Computed values

compound & case & method & remark & result \\
\hline
amorphous SiO2 with 4.1 OH per nm² & Mo(CO)6 adsorbed on a full inhibitor layer of (dimethylamino)trimethylsilane (bound by SiMe3(NMe2) + H* → SiC3H9* + C2H7N; 2.8 per nm²), less one molecule per cell,, 1.45 nm² cell & transition-state theory on r2SCAN+rVV10 & not checked against measurements; one patch of a glass that a learned potential made; the slab has a lower form; with estimated vibrations & activation energy of non-dissociative desorption at 250 °C (Arrhenius) 0.49 eV; log10 A (s⁻¹), molecular desorption, 250 °C 16.4; base-10 logarithm of the rate constant for desorption of the intact molecule in s⁻¹ at 150 °C 10.6; base-10 logarithm of the rate constant for desorption of the intact molecule in s⁻¹ at 250 °C 11.7; base-10 logarithm of the rate constant for desorption of the intact molecule in s⁻¹ at 350 °C 12.4 \\
a-Si$_{3}$N$_{4}$ with 4.3 F/nm² and 4.3 NH/nm² & Mo(CO)6 adsorbed, 1.16 nm² supercell & transition-state theory on ωB97M-V//r2SCAN+rVV10 & not checked against measurements; one patch of a glass that a learned potential made; the slab has a lower form & activation energy of non-dissociative desorption at 250 °C (Arrhenius) 0.54 eV; base-10 logarithm of the rate constant for desorption of the intact molecule in s⁻¹ at 150 °C 10.3; base-10 logarithm of the rate constant for desorption of the intact molecule in s⁻¹ at 250 °C 11.6; base-10 logarithm of the rate constant for desorption of the intact molecule in s⁻¹ at 350 °C 12.4; base-10 logarithm of the rate constant for desorption of the intact molecule in s⁻¹ at 450 °C 13.0 \\
Ru(0001) (clean surface) & (benzene)(1,3-cyclohexadiene)ruthenium adsorbed on a full inhibitor layer of bis(dimethylamino)dimethylsilane (bound by SiMe2(NMe2)2 → SiC6H17N2* + ½ H2; 1.9 per nm²), less one molecule per cell,, 1.57 nm² supercell & transition-state theory on r2SCAN+rVV10 & not checked against measurements; with estimated vibrations & activation energy of non-dissociative desorption at 250 °C (Arrhenius) 2.21 eV; log10 A (s⁻¹), molecular desorption, 250 °C 18.1; base-10 logarithm of the rate constant for desorption of the intact molecule in s⁻¹ at 150 °C -8.2; base-10 logarithm of the rate constant for desorption of the intact molecule in s⁻¹ at 250 °C -3.1; base-10 logarithm of the rate constant for desorption of the intact molecule in s⁻¹ at 350 °C 0.3 \\
a-Al$_{2}$O$_{3}$ with a surface OH coverage of 7.2 per nm² & tricarbonyl(cycloheptatriene)molybdenum adsorbed on a full inhibitor layer of bis(dimethylamino)dimethylsilane (bound by SiMe2(NMe2)2 + H* → SiC4H12N* + C2H7N; 1.8 per nm²), 1.11 nm² supercell & transition-state theory on r2SCAN+rVV10 & not checked against measurements; one patch of a glass that a learned potential made; the slab has a lower form; with estimated vibrations & activation energy of non-dissociative desorption at 250 °C (Arrhenius) 0.56 eV; log10 A (s⁻¹), molecular desorption, 250 °C 17.9; base-10 logarithm of the rate constant for desorption of the intact molecule in s⁻¹ at 150 °C 11.2; base-10 logarithm of the rate constant for desorption of the intact molecule in s⁻¹ at 250 °C 12.5 \\